DFT results

clean Cu(111), S atom (in C2H5S; bonded to C, and to 2 Cu of the surface) of the adsorbed product of the step EtSH → SEt* + H* (EtSH dissociates at a bond to H), coverage 1.14 × 10¹⁴ cm⁻² by PBEsol ΔSCF on r2SCAN+rVV10 geometries (remark: not checked against measurements; the product may have lower forms) → core-level S 2p3/2 binding-energy shift (relative to S bonded to H and C in gaseous EtSH, after adding the adsorbate-free surface's work function) -2.52 eV
O(2×2)/Ru(0001) surface with hcp-site O at 1/4 ML coverage, S atom (in CH3O3S; bonded to 3 O and C) of reacted MeSO3H (split into CH3O3S (on Ru) and H (on O)), coverage 0.99 × 10¹⁴ cm⁻² by RPBE ΔSCF on r2SCAN+rVV10 geometries (remark: not checked against measurements; other products may be lower) → core-level S 2p3/2 binding-energy shift (relative to S bonded to 3 O and C in gaseous MeSO3H, after adding the adsorbate-free surface's work function) -1.27 eV
O-covered Mo(110) (0.50 ML, threefold sites, 2×1), S atom (bonded to 3 O and C) of intact adsorbed MeSO3H, coverage 0.89 × 10¹⁴ cm⁻² by RPBE ΔSCF on r2SCAN+rVV10 geometries (remark: not checked against measurements; at best metastable, as a reacted form is lower) → core-level S 2p3/2 binding-energy shift (relative to S bonded to 3 O and C in gaseous MeSO3H, after adding the adsorbate-free surface's work function) -1.25 eV
a-Al2O3 with F coverage of 7.2 nm⁻², S atom (bonded to H and C, and to Al of the surface) of intact adsorbed EtSH, coverage 0.90 × 10¹⁴ cm⁻² by PBEsol ΔSCF on r2SCAN+rVV10 geometries (remark: not checked against measurements; one small patch, and a learned potential made the glass; the surface is metastable, as it has a lower form; a bond of the surface opens) → core-level S 2p3/2 binding-energy shift (relative to S bonded to H and C in gaseous EtSH) 1.26 eV
OH-terminated m-ZrO2(-111) (4.5 bridging OH nm⁻²), S atom (in CH3S; bonded to C, and to Zr of the surface; accepting an H bond from O) of reacted MeSH (split into CH3S (on Zr) and H (on O)), coverage 0.75 × 10¹⁴ cm⁻² by HSE06 ΔSCF on r2SCAN+rVV10 geometries (remark: not checked against measurements; other products may be lower) → core-level S 2p3/2 binding-energy shift (relative to S bonded to H and C in gaseous MeSH) -3.46 eV
hydroxylated hexagonal La2O3(0001) surface at a coverage of 10.0 OH nm⁻², S atom (in C2H5S; bonded to C, and to La of the surface; accepting 4 H bonds from O) of reacted EtSH (split into C2H5S (on La) and H (on O)), coverage 0.83 × 10¹⁴ cm⁻² by HSE06 ΔSCF on r2SCAN+rVV10 geometries (remark: not checked against measurements; one of several forms of this termination; the surface is metastable, as it has a lower form; other products may be lower; a little less sure, as it converged slowly) → core-level S 2p3/2 binding-energy shift (relative to S bonded to H and C in gaseous EtSH) -4.34 eV
bare Si(100), with buckled dimers (p(2×2)), S atom (in SH; bonded to H, and to Si of the surface) of reacted H2S (split into SH (on Si) and H (on Si)), coverage 0.85 per nm² by HSE06 ΔSCF on r2SCAN+rVV10 geometries (remark: not checked against measurements; other products may be lower) → core-level S 2p3/2 binding-energy shift (relative to S bonded to 2 H in gaseous H2S) -3.08 eV
0.25 ML O(fcc)/Ir(111)-(2×2), S atom (in F2S; bonded to 2 F, and to O and Ir of the surface) of reacted SF4 (split into F2OS (with O from the slab, on Ir) and 2 × F (on Ir)), coverage 0.98 × 10¹⁴ cm⁻² by RPBE ΔSCF on r2SCAN+rVV10 geometries (remark: not checked against measurements; other products may be lower) → core-level S 2p3/2 binding-energy shift (relative to S bonded to 4 F in gaseous SF4, after adding the adsorbate-free surface's work function) -4.23 eV
amorphous HfO2 with 6.7 OH per nm², S atom (bonded to H and C, and to Hf of the surface) of intact adsorbed PhSH, coverage 0.84 per nm² by PBEsol ΔSCF on r2SCAN+rVV10 geometries (remark: not checked against measurements; one small patch, and a learned potential made the glass) → core-level S 2p3/2 binding-energy shift (relative to S bonded to H and C in gaseous PhSH) -0.79 eV
(111)-oriented CoSi2 with a bare surface ending in the atomic planes Si, Co, Si, S atom (bonded to O and 2 Cl, and to Co of the surface) of intact adsorbed SOCl2, coverage 0.91 × 10¹⁴ cm⁻² by r2SCAN ΔSCF on r2SCAN+rVV10 geometries (remark: not checked against measurements; at best metastable, as a reacted form is lower) → core-level S 2p3/2 binding-energy shift (relative to S bonded to O and 2 Cl in gaseous SOCl2, after adding the adsorbate-free surface's work function) -3.55 eV, initial-state part of the S 2p3/2 shift (relative to S bonded to O and 2 Cl in gaseous SOCl2, after adding the adsorbate-free surface's work function) 0.28 eV, final-state (screening) part of the S 2p3/2 shift (relative to S bonded to O and 2 Cl in gaseous SOCl2, after adding the adsorbate-free surface's work function) -3.83 eV
NiAl(110) (clean surface), S atom (bonded to 2 Ni and 2 Al of the surface) of adsorbed atomic S, coverage 1.08 × 10¹⁴ cm⁻² by r2SCAN ΔSCF on r2SCAN+rVV10 geometries (remark: not checked against measurements) → core-level S 2p3/2 binding-energy shift (relative to S bonded to 2 H in gaseous H2S, after adding the adsorbate-free surface's work function) -3.94 eV, initial-state part of the S 2p3/2 shift (relative to S bonded to 2 H in gaseous H2S, after adding the adsorbate-free surface's work function) 0.50 eV, final-state (screening) part of the S 2p3/2 shift (relative to S bonded to 2 H in gaseous H2S, after adding the adsorbate-free surface's work function) -4.44 eV
amorphous SiO2 with 4.1 OH groups/nm², S atom (in a molecule with no bond to the surface; bonded to H and C; accepting an H bond from O, donating an H bond to O) of intact adsorbed PhSH, coverage 0.69 × 10¹⁴ cm⁻² by PBEsol ΔSCF on r2SCAN+rVV10 geometries (remark: not checked against measurements; one small patch, and a learned potential made the glass; the surface is metastable, as it has a lower form) → core-level S 2p3/2 binding-energy shift (relative to S bonded to H and C in gaseous PhSH) -0.36 eV
amorphous InGaZnO4 with 6.9 OH groups/nm², S atom (in SH; bonded to H, and to Zn of the surface; accepting 2 H bonds from O, donating an H bond to O) of reacted H2S (split into SH (on Zn) and H (on O)), coverage 0.86 × 10¹⁴ cm⁻² by HSE06 ΔSCF on r2SCAN+rVV10 geometries (remark: not checked against measurements; one small patch, and a learned potential made the glass; the surface is metastable, as it has a lower form; other products may be lower) → core-level S 2p3/2 binding-energy shift (relative to S bonded to 2 H in gaseous H2S) -3.62 eV
bare W(110), S atom (bonded to 3 W of the surface) of reacted thiophene (split into C4H4 (on W) and S (on W)), coverage 0.88 per nm² by PBEsol ΔSCF on r2SCAN+rVV10 geometries (remark: not checked against measurements; other products may be lower) → core-level S 2p3/2 binding-energy shift (relative to S bonded to 2 C in gaseous thiophene, after adding the adsorbate-free surface's work function) -3.18 eV
bare TiSi2 (001) substrate (C54 phase), S atom (in SH; bonded to H, and to Si and Ti of the surface) of reacted H2S (split into SH (on Si and Ti) and H (on Si and Ti)), coverage 0.64 × 10¹⁴ cm⁻² by RPBE ΔSCF on r2SCAN+rVV10 geometries (remark: not checked against measurements; the thin slab distorts; the surface is metastable, as it has a lower form; other products may be lower) → core-level S 2p3/2 binding-energy shift (relative to S bonded to 2 H in gaseous H2S, after adding the adsorbate-free surface's work function) -4.03 eV
TiN(100) (clean surface), S atom (in F2S, which has no bond to the surface; bonded to 2 F) of reacted SF6 (split into F2S (with no bond to the surface) and 4 × F (on Ti)), coverage 0.86 × 10¹⁴ cm⁻² by PBEsol ΔSCF on r2SCAN+rVV10 geometries (remark: not checked against measurements; other products may be lower; a charge-transfer final state, so the main line may lie higher) → core-level S 2p3/2 binding-energy shift (relative to S bonded to 6 F in gaseous SF6, after adding the adsorbate-free surface's work function) -11.98 eV